First-principles data

According to optB88-vdW//rev-vdW-DF2, CH₂CCH* dissociation to CHCCH* and H* on Mo/Si-terminated t-MoSi₂(110) (remark: the same calculation in rev-vdW-DF2 missed its lab check) has a forward activation barrier from the adsorbed reactant of 0.84 eV.
According to HSE06 on r2SCAN geometries, an O atom (bonded to 4 In; 2.81 Å from the defect) at an O vacancy with one H 3.7 Å away (charge -1; as H on metal; the missing O was bonded to 2 In and 2 Zn; the metals nearest to the vacant site are Zn at 1.8 Å, In at 2.0 Å, Zn at 2.3 Å, In at 2.7 Å and In at 3.4 Å) in amorphous In-Ga-Zn-O (In:Ga:Zn = 5:1:6) (remark: such values missed their lab check; a learned potential made the glass; it may ionize in a larger cell; metals trap two of the electrons, and in HSE06 such forms are almost never as stable as charge +1) has a C_Q(¹⁷O) of 4.65 MHz.
At the DFT-r2SCAN level, an O atom (bonded to 4 Zn; 3.44 Å from the defect) at interstitial H (charge -1; as H on metal; nearest metals Zn at 1.7 Å, Zn at 1.8 Å, Zn at 2.9 Å, Zn at 3.0 Å and Ga at 3.1 Å) in amorphous Ga-Zn oxide (Ga:Zn = 1:5) (remark: not checked against measurements; a learned potential made the glass; usually not the lowest form at this charge; without the cell's charged background, about 0.2 eV higher per unit of positive charge; with the core hole its sign may differ) shows an O 1s BE shift (initial state only) vs. mean O BE of the defect-free film of 0.11 eV and an initial-state ΔBE(O 1s) vs. the same atom without the defect of -0.03 eV.
According to PBEsol on HSE06 geometries, Ga on Si's site next to interstitial Cr in diamond cubic Si (Fd-3m) (charge 0, spin 5/2, about C3v symmetry, nucleus: Si with 4 Si at 2.35 to 2.36 Å, 4.55 Å from the atom with the most spin, mean of 3 alike) has a spin density integrated over the atom's Voronoi cell of 0.011 electrons.
At the LC-ωPBE-D3(BJ)/SMD//B3LYP-D4 level, the cleavage of the Si–Sn bond by aqueous HF₂⁻ in the SiH₂(OH)-SnH₃ cluster model of SiGeSn (3 further explicit waters, etchant at 1 mol/L, an alternative to the lowest path found, direct path with no adduct) (remark: this method missed its lab check) shows a Gibbs free energy barrier at 25 °C (largest rise from the reactants or any preceding minimum) of 61.3 kJ/mol.
According to PBEsol + non-self-consistent spin-orbit coupling on rescaled r2SCAN geometries, an isolated 1.28 nm thick (0001) slab of tungsten carbide (P6̄m2) (9 atomic layers, both faces W-terminated, with 6.8 F atoms/nm² adsorbed in an ordered layer on the top face) has a density of states at the Fermi energy per conductor atom of 0.248 states/(eV atom).
At the RPBE//rev-vdW-DF2 level, the reaction Cu(P(CH3)3)(acac)* + H* → Cu(P(CH3)3)* + Hacac* on Al/Cu-terminated η2-CuAl(001) (axes b < c < a) (Hacac: acetylacetone (enol), acac: acetylacetonate) (remark: this method puts whole depositions too far uphill) shows an energy of reaction with all species adsorbed separately of -0.45 eV.
According to DFT-r2SCAN, wurtzite AlN with As on 2.08% of the anion sites (stress-free, Al48N47As cell) (remark: the same calculation in r2SCAN+rVV10 missed its lab check) has an electromechanical coupling coefficient k_t² of 6.5 %.
According to DFT-r2SCAN, AlAs (F-43m) with Cd on 6.25% of the Al sites (1.4×10²¹ cm⁻³) (periodic array of neutral dopants, at the undoped r2SCAN lattice) (remark: not checked against measurements) has a mean linear strain ε_lin if the fixed-cell constraint were released of 0.411 %, a dopant lattice expansion coefficient β = (Δa/a)/N of 3.01 Å³ and a calculated ΔEg from dopant-induced strain only of 0.019 eV.
According to DFT-HSE06, a nearest-neighbor Mg(Si)–Mg(Si) pair in α-quartz silica (P3₂21) (in its lowest form at each charge) (remark: depends on the cell's size; not checked against measurements) has a relaxation volume in charge state 0 of 21.1 Å³, a strain derivative of the formation energy in charge state 0 under tensile biaxial strain in the (001) plane of -77 meV/%, a dE_f/dε for uniaxial stress ∥ [100] (ε > 0 in tension, q = 0, min. over orientations) of -90 meV/% and a strain derivative of the defect formation energy for uniaxial stress along [100] (tensile strain positive), charge state 0, maximum over defect orientations of 30 meV/%.
According to DFT-r2SCAN, a Ga atom (bonded to 4 O; 3.88 Å from the defect) at an O vacancy (charge 0; the missing O was bonded to 2 In, 1 Ga and 1 Zn; nearest metals In at 1.7 Å, In at 1.9 Å, Zn at 2.6 Å, Ga at 3.2 Å and Ga at 3.3 Å) in amorphous In-Ga-Zn-O (In:Ga:Zn = 5:1:3) (remark: not checked against measurements; a learned potential made the glass; with the core hole its sign may differ) has a Ga 1s BE shift (initial state only) vs. mean Ga BE of the defect-free film of 0.12 eV and an initial-state ΔBE(Ga 1s) vs. the same atom without the defect of 0.01 eV.
According to r2SCAN+rVV10, the reaction OH* + HCOOH → O2CH* + H2O (surface group's replacement) on hydroxylated bixbyite In₂O₃(111) with 3.4 bridging OH/nm² (1.78 nm² cell) (remark: not checked against measurements; no saddle was found; the barrier from the intact adsorbed state is unknown; the product isn't quite the equation's) has a barrier height with respect to the start of the path of 0.00 eV and an overall energy barrier including desorption (largest rise from any state to a later one) of 0.75 eV.